CsScCdCl6 (space group P312) | PBEsol (remark: without LO-TO splitting) | top zone-centre optical mode: 308 cm-1
Ca3RhGa3Ge2 (space group P-62m), (10-10) face, d_slab = 17.8 Å | PBEsol | E_surf: 1.0 J/m^2
Ta2Pt4Ni3 (space group C2/m), (001) face, d_slab = 7.5 Å | HSE06 (remark: doubtful: it includes the strain energy of another functional's geometry) | E_surf: 2.5 J/m^2
Sc5S6 (space group C2/m) | PBEsol | density of states within about 0.4 eV of the Fermi energy: 0.386 states/eV per atom | Voigt–Reuss–Hill shear modulus: 59.91 GPa | VRH-averaged elastic modulus E: 146.6 GPa | VRH Poisson's ratio: 0.224 | longitudinal wave speed cL in a polycrystal: 6.992 km/s | polycrystalline shear wave velocity: 4.172 km/s
Ba3Cu2O5, film, in (010) orientation,, film thickness ~8 Å, plane indexed on the ordered lattice, Ca replacing the outermost Ba atoms | PBEsol | magnetic moment: 0.1 μB/atom
Pd9CuZn2 (space group P4/mmm), Ga substituting for Zn, 1 in 8 | r2SCAN-L (remark: doubtful: it includes the strain energy of another functional's geometry) | substitution energy: -0.4 eV
Cd2Hg2Zn4SeS7 (space group Pm) | r2SCAN (remark: doubtful: it includes the strain energy of another functional's geometry) | enthalpy of formation: -0.7 eV atom⁻¹
Hf3VS2Se6 (space group Cm), sheet, 2 layers | rVV10 | density of states within about 0.2 eV of the Fermi energy: 0.409 states/eV per atom | spin polarization P close to the Fermi level: 83.65 % | maximum local spin moment: 1.238 Bohr magnetons
Mn2Co3Si (space group Cmmm) | TASK | density of states within about 0.4 eV of the Fermi energy: 0.614 states/eV per atom | spin polarization P close to the Fermi level: -14.61 % | maximum local spin moment: 3.615 Bohr magnetons
InAlS2 (space group C2/m), chlorine atom occupying a sulfur lattice site (Cl_S) (2-fold site), substituted fraction x = 1/16 | LDA | density of states within about 0.4 eV of the Fermi energy: 0.058 states/eV per atom
Ba2HfSe4 (space group I4/mmm), (100) face, d_slab = 7.7 Å | HSE06 | E_surf: 0.4 J/m^2
LaTlInBiSe4 (space group P2/m) | r2SCAN | polycrystalline shear wave velocity: 1.722 km/s | Debye temperature from elastic constants: 181.8 K
InAl3P3Sb (space group R3m), (11-20) surface, 4.1 Å film | HSEsol | computed Eg (direct): 2.600 eV
L12 TiIr3 (space group Pm-3m), As substituting for Ir, 1 in 24 | r2SCAN | lattice parameter a: 3.855 Å | average distance from the dopant site to its 12 nearest neighbors: 2.762 Å | per-atom volume change ΔV/V0: 0.266 %
Mg2Cr2O7, film, in (110) orientation,, film thickness ~15 Å, plane indexed on the ordered lattice, S replacing the outermost O atoms | PBEsol | maximum local spin moment: 1.163 Bohr magnetons
Ti3Mo2Ni (space group P4/mmm), neutral Ti vacancy (8-fold site), 24-atom cell, from the pure elements | PET-OMat-S (machine-learned potential) | formation energy E_f: 3.8 eV
NbRh8 (space group I4/mmm) | r2SCAN | lattice parameter a: 8.139 Å | c-axis length: 3.830 Å | crystal density: 11.99 g cm⁻³ | mean NN distance: 2.696 Å | shortest interatomic distance: 2.682 Å
V3W3Cr2, film, in (010) orientation,, thickness ≈ 8 Å, indexed as {110} in the underlying tetragonal cell, Mo substituted for the outermost V | HSE06 | density of states within about 0.2 eV of the Fermi energy: 0.602 states/eV per atom
MoRuGe4 (space group P2_1/m), (100) face, d_slab = 18.9 Å | LDA | density of states within about 0.2 eV of the Fermi energy: 0.422 states/eV per atom
Hf2Pt12AlGa (space group I4/mmm) | PBEsol | longitudinal wave speed cL in a polycrystal: 4.479 km/s | polycrystalline shear wave velocity: 2.262 km/s | Debye temperature from elastic constants: 304.5 K
In3GaP2As2 (space group Fmm2), neutral P vacancy, 32-atom cell | HSE06 | computed largest gap near EF: 0.690 eV | computed HOMO-LUMO energy gap ΔEHL: 0.000 eV
InAl3P3As (space group Cm), (010) face, d_slab = 7.9 Å | r2SCAN+D3(BJ)-ATM | E_surf: 1.0 J/m^2
SrAg2Te2 (space group C2/c), (110) face, d_slab = 9.7 Å | HSE06 | CBM depth below vacuum: 3.2 eV
RhCo (space group P-3m1), (10-10) surface, 6.8 Å film | HSE06 | computed band gap Eg: 0.0 eV